## gaseous MoO2(OH)2⁻, doublet, anion of: dihydroxodioxomolybdenum
ωB97X-D3(BJ) results
Hirshfeld charge on Mo: 0.71 e
partial charge (Hirshfeld) per terminal O on the central Mo: -0.52 e
minimum q_Hirshfeld among the OH ligands: -0.34 e
maximum OH ligand charge (Hirshfeld): -0.33 e
Hirshfeld N_α − N_β for the Mo atom: 0.83
Hirshfeld spin on each terminal O bound directly to the central Mo: 0.03

## gaseous MoMeF2⁺, triplet, cation of: difluoro(methyl)molybdenum
ωB97X-D3(BJ) results
Hirshfeld charge on Mo: 1.15 e
Hirshfeld charge on the CH₃ ligand: 0.10 e
net charge on each F atom from Hirshfeld population analysis: -0.12 e
Hirshfeld N_α − N_β for the Mo atom: 1.86
CH3 spin population (Hirshfeld): 0.10
Hirshfeld spin density on each fluorine atom: 0.02

## gaseous MoCl5(SMe2), name: pentachloro(dimethyl sulfide)molybdenum
ωB97X-D3(BJ) results
Hirshfeld charge on Mo: 0.61 e
Hirshfeld q_min(Cl): -0.21 e
highest net charge on an individual chlorine atom from Hirshfeld population analysis: -0.14 e
Hirshfeld charge on the dimethyl sulfide ligand: 0.25 e
Hirshfeld N_α − N_β for the Mo atom: 0.78
lowest Hirshfeld atomic spin density among the Cl atoms: -0.02

## gaseous MoCp2Cl, name: chlorobis(cyclopentadienyl)molybdenum
ωB97X-D3(BJ) results
Hirshfeld charge on Mo: 0.41 e
Hirshfeld charge per Cp ligand: -0.03 e
Hirshfeld charge on Cl: -0.34 e
Hirshfeld N_α − N_β for the Mo atom: 0.76
Hirshfeld spin population on each cyclopentadienyl ligand: 0.07
Hirshfeld N_α − N_β for the Cl atom: 0.09

## gaseous MoF6, name: molybdenum hexafluoride
ωB97X-D3(BJ) results
Hirshfeld charge on Mo: 1.15 e
net charge on each F atom from Hirshfeld population analysis: -0.19 e

## gaseous Mo(CO)(NO)⁺, triplet, cation of: carbonyl(nitrosyl)molybdenum
ωB97X-D3(BJ) results
Hirshfeld charge on Mo: 0.85 e
carbonyl ligand Hirshfeld charge q(CO): 0.17 e
Hirshfeld charge on the nitrosyl ligand: -0.01 e
Hirshfeld N_α − N_β for the Mo atom: 2.38
Hirshfeld ρ_s(CO ligand): 0.16
Hirshfeld spin population on the nitrosyl ligand: -0.54

## gaseous Mo(CO)(PF3), name: carbonyl(trifluorophosphine)molybdenum
ωB97X-D3(BJ) results
remark: a ground state's spin is unsure
Hirshfeld charge on Mo: 0.34 e
carbonyl ligand Hirshfeld charge q(CO): -0.22 e
sum of Hirshfeld atomic charges over the PF₃ ligand: -0.13 e
Hirshfeld N_α − N_β for the Mo atom: 1.83
Hirshfeld ρ_s(CO ligand): 0.09
Hirshfeld spin population on the trifluorophosphine ligand: 0.08

## gaseous Mo(cod)(CO)3⁺, doublet, cation of: tricarbonyl(1,5-cyclooctadiene)molybdenum
ωB97X-D3(BJ) results
Hirshfeld charge on Mo: 0.38 e
Hirshfeld charge on the 1,5-cyclooctadiene ligand: 0.49 e
min. signed Hirshfeld charge on one CO ligand: -0.04 e
highest Hirshfeld charge on any carbonyl ligand: 0.08 e
Hirshfeld N_α − N_β for the Mo atom: 0.71
Hirshfeld spin population on the 1,5-cyclooctadiene ligand: 0.08

## gaseous Mo(CO)4(PH3)⁻, doublet, anion of: tetracarbonyl(phosphine)molybdenum
ωB97X-D3(BJ) results
Hirshfeld charge on Mo: 0.05 e
min. signed Hirshfeld charge on one CO ligand: -0.29 e
highest Hirshfeld charge on any carbonyl ligand: -0.24 e
phosphine Hirshfeld charge: 0.02 e
Hirshfeld N_α − N_β for the Mo atom: 0.36
lowest Hirshfeld ligand spin population ρ_s(CO): -0.04

## gaseous MoCl3Br, name: bromotrichloromolybdenum
ωB97X-D3(BJ) results
Hirshfeld charge on Mo: 0.58 e
net charge on each Cl atom from Hirshfeld population analysis: -0.15 e
Hirshfeld charge on Br: -0.12 e
Hirshfeld N_α − N_β for the Mo atom: 1.53
Hirshfeld spin density on each chlorine atom: 0.12
Hirshfeld N_α − N_β for the Br atom: 0.12

## gaseous Mo(NtBu)Br, name: bromo(tert-butylimido)molybdenum
ωB97X-D3(BJ) results
Hirshfeld charge on Mo: 0.46 e
Hirshfeld charge of the tert-butylimido group: -0.16 e
Hirshfeld charge on Br: -0.30 e
Hirshfeld N_α − N_β for the Mo atom: 3.04
spin population on the N-t-Bu fragment from Hirshfeld analysis: -0.10
Hirshfeld N_α − N_β for the Br atom: 0.07

## gaseous Mo(allyl)(CO)2⁺, singlet, cation of: (allyl)dicarbonylmolybdenum
ωB97X-D3(BJ) results
Hirshfeld charge on Mo: 0.72 e
total Hirshfeld charge of the allyl fragment: 0.21 e
Hirshfeld charge q(CO) of each carbonyl ligand: 0.04 e

## gaseous Mo(NH2), name: amidomolybdenum
ωB97X-D3(BJ) results
remark: a structure keeps a stray imaginary mode
Hirshfeld charge on Mo: 0.23 e
net Hirshfeld charge on the amido (NH2) group: -0.23 e
Hirshfeld N_α − N_β for the Mo atom: 4.83
Hirshfeld spin population of the amido group: 0.17

## gaseous MoCp2Br2, name: dibromobis(cyclopentadienyl)molybdenum
ωB97X-D3(BJ) results
Hirshfeld charge on Mo: 0.46 e
least positive Hirshfeld charge on one cyclopentadienyl ligand: 0.07 e
most positive Hirshfeld charge on one cyclopentadienyl ligand: 0.10 e
net charge on each Br atom from Hirshfeld population analysis: -0.31 e

## gaseous Mo(NtBu)2H⁻, triplet, anion of: bis(tert-butylimido)hydridomolybdenum
ωB97X-D3(BJ) results
remark: a ground state's spin is unsure
Hirshfeld charge on Mo: 0.32 e
Hirshfeld charge on each tert-butylimido ligand: -0.54 e
Hirshfeld (stockholder) charge of the terminal H directly attached to the central Mo: -0.24 e
Hirshfeld N_α − N_β for the Mo atom: 1.90
Hirshfeld spin population on each tert-butylimido ligand: 0.03
integrated spin density on the monoatomic H ligand of the central Mo (Hirshfeld partitioning): 0.03

## gaseous MoH2Cl, name: chlorodihydridomolybdenum
ωB97X-D3(BJ) results
Hirshfeld charge on Mo: 0.50 e
net charge on each H atom from Hirshfeld population analysis: -0.14 e
Hirshfeld charge on Cl: -0.23 e
Hirshfeld N_α − N_β for the Mo atom: 2.85
Hirshfeld spin density on each hydrogen atom: 0.01
Hirshfeld N_α − N_β for the Cl atom: 0.12

## gaseous Mo(CO)5(N2)⁻, doublet, in loosely held pieces, anion of: pentacarbonyl(dinitrogen)molybdenum
ωB97X-D3(BJ) results
Hirshfeld charge on Mo: 0.11 e
Hirshfeld N_α − N_β for the Mo atom: 0.34

## gaseous Mo(MeCp)(NO), name: (methylcyclopentadienyl)(nitrosyl)molybdenum
ωB97X-D3(BJ) results
remark: a ground state's spin is unsure
Hirshfeld charge on Mo: 0.45 e
Hirshfeld partial charge of the methylcyclopentadienyl (MeCp) ligand: -0.07 e
Hirshfeld charge on the nitrosyl ligand: -0.38 e
Hirshfeld N_α − N_β for the Mo atom: 2.08
Hirshfeld spin population on the MeCp ligand: 0.23
Hirshfeld spin population on the nitrosyl ligand: -0.32

## gaseous MoI, name: molybdenum monoiodide
ωB97X-D3(BJ) results
Hirshfeld charge on Mo: 0.29 e
Hirshfeld charge on I: -0.29 e
Hirshfeld N_α − N_β for the Mo atom: 4.85
Hirshfeld N_α − N_β for the I atom: 0.15

## gaseous MoCl5⁻, triplet, anion of: molybdenum pentachloride
ωB97X-D3(BJ) results
Hirshfeld charge on Mo: 0.51 e
Hirshfeld q_min(Cl): -0.39 e
highest net charge on an individual chlorine atom from Hirshfeld population analysis: -0.24 e
Hirshfeld N_α − N_β for the Mo atom: 1.63
lowest Hirshfeld atomic spin density among the Cl atoms: 0.05
maximum Hirshfeld spin population ρ_s(Cl): 0.11

## gaseous MoCl4(PMe3)⁺, doublet, cation of: tetrachloro(trimethylphosphine)molybdenum
ωB97X-D3(BJ) results
Hirshfeld charge on Mo: 0.63 e
Hirshfeld q_min(Cl): -0.08 e
highest net charge on an individual chlorine atom from Hirshfeld population analysis: 0.03 e
Hirshfeld charge on the trimethylphosphine ligand: 0.57 e
Hirshfeld N_α − N_β for the Mo atom: 0.80
lowest Hirshfeld atomic spin density among the Cl atoms: 0.00

## gaseous Mo(allyl)⁻, quintet, anion of: (allyl)molybdenum
ωB97X-D3(BJ) results
remark: a ground state's spin is unsure
Hirshfeld charge on Mo: -0.26 e
total Hirshfeld charge of the allyl fragment: -0.74 e
Hirshfeld N_α − N_β for the Mo atom: 3.90
Hirshfeld spin population on the allyl ligand: 0.10

## gaseous MoOCl(NMe2)⁻, doublet, anion of: chloro(dimethylamido)oxomolybdenum
ωB97X-D3(BJ) results
Hirshfeld charge on Mo: 0.27 e
Hirshfeld charge on O: -0.47 e
Hirshfeld charge on Cl: -0.41 e
Hirshfeld charge on the NMe2 ligand: -0.39 e
Hirshfeld N_α − N_β for the Mo atom: 0.91
Hirshfeld N_α − N_β for the O atom: -0.02

## gaseous Mo(iPrCp)H2⁻, quintet, anion of: dihydrido(isopropylcyclopentadienyl)molybdenum
ωB97X-D3(BJ) results
remark: a ground state's spin is unsure
Hirshfeld charge on Mo: 0.07 e
Hirshfeld charge on the isopropylcyclopentadienyl ligand: -0.54 e
partial charge (Hirshfeld) per terminal H on the central Mo: -0.27 e
Hirshfeld N_α − N_β for the Mo atom: 3.52
Hirshfeld spin population on the isopropylcyclopentadienyl ligand: 0.38
Hirshfeld spin on each terminal H bound directly to the central Mo: 0.05